Calculated properties

RPA@PBEsol//r²SCAN+rVV10 run on BCl3 adsorbed at the fluorinated (0001) face of α-Al2O3, 15.3 bridging F per square nanometre, not dissociated, surface concentration 0.73E14 cm-2 (remark: not checked against measurements) finished: adsorption energy (negative if bound) = -0.20 eV
RPBE-D3//r²SCAN+rVV10 run on propane adsorbed on α-cristobalite SiO2(101) with 4.9 single silanols per nm², not dissociated, surface concentration 0.61E14 cm-2 (remark: the same calculation in r2SCAN+rVV10 missed its lab check) finished: adsorption energy (negative if bound) = -0.30 eV
HSE06-D3//r²SCAN+rVV10 run on EtSH adsorbed on Si(111), with one H on each top Si atom, coverage 0.87 per nm², intact (remark: not checked against measurements) finished: adsorption energy (negative if bound) = -0.34 eV
r²SCAN+rVV10 run on AlMe2Cl adsorbed on a free monolayer of h-BN, not dissociated, surface concentration 0.74E14 cm-2 (remark: not checked against measurements; counts from the monomer, though the vapour can be largely dimers) finished: adsorption energy (negative if bound) = -0.61 eV
rev-vdW-DF2 run on Mo(PhEt)2 adsorbed on Mo(110), PhEt: ethylbenzene (remark: this method missed its lab check) finished: adsorption energy (negative if bound) = -2.20 eV, formation energy (against Mo(s), CH4(g) and H2(g)) = 14.15 eV
r²SCAN+rVV10 run on HCOOH adsorbed on Ru(0001), with a full layer of H in fcc hollows, coverage 0.99 per nm², intact (remark: not checked against measurements) finished: adsorption energy (negative if bound) = -0.30 eV
rev-vdW-DF2//r²SCAN+rVV10 run on SiMe3Cl adsorbed on bare Ge(100), with buckled dimers (p(2×2)), not dissociated, surface concentration 0.78E14 cm-2 (remark: the same calculation in r2SCAN+rVV10 missed its lab check) finished: adsorption energy (negative if bound) = -0.51 eV
rev-vdW-DF2//r²SCAN+rVV10 run on SiMe4 adsorbed on amorphous HfO2 with 6.7 OH per nm², not dissociated, surface concentration 0.84E14 cm-2 (remark: not checked against measurements; one small patch, and a learned potential made the glass) finished: adsorption energy (negative if bound) = -0.54 eV
optB88-vdW//rev-vdW-DF2 run on BH3 adsorbed on Ir(211) (remark: the same calculation in rev-vdW-DF2 missed its lab check; some starts fell apart, so it may be short-lived) finished: adsorption energy (negative if bound) = -2.20 eV